- C49 ZrSi2, (001)-oriented surface, 7.4 Å thick: r2SCAN meta-GGA N(E) within ~0.2 eV of EF 0.374 states/eV per atom
- SnTiS2Se2 [P3m1, no. 156], neutral Se vacancy defect (next to 3 Ti), supercell of 24 atoms: r2SCAN+D3(BJ) mean outward displacement of first-shell atoms from the defect site 0.258 angstrom, maximum host-atom displacement Δr_max 0.290 angstrom
- rock-salt LiCl [Fm-3m, no. 225], (001)-oriented surface, 10.2 Å thick: PET-OMAD-S+D3(BJ) (machine-learned potential) E_surf 0.4 J m-2
- h-MgO [P6_3/mmc, no. 194], (10-10)-oriented surface, 9.1 Å thick: HSE06@PBE E_vac − E_CBM 1.9 eV [observed: MgO (Fm-3m): electron affinity = 1 eV]
- ordered Cd0.5Hg0.5Te [Pmc2_1, no. 26], (110)-oriented surface, 8.0 Å thick: DFT (PBEsol) E_vac − E_CBM 4.1 eV
- SnSiO4 [C2221], Nb substituting for Si, 1 in 4: DFT (PBE) length of lattice vector a 7.621 angstrom, cell parameter along the b axis 7.618 angstrom, c-axis length 7.727 angstrom, ⟨d⟩ from the doped site to its 4 NNs 1.853 angstrom, ΔV_atom/V_atom 7.070 %
- NiTiSi2 [Pmn2_1, no. 31]: MACE-MPA-0 (machine-learned potential) cell volume per atom 13 Å3/atom
- Zn2HgCdS4 [P3m1, no. 156], biaxially strained by +2.4% in the (0001) plane: DFT (PBEsol) length of lattice vector a 4.039 angstrom, c-axis length 12.87 angstrom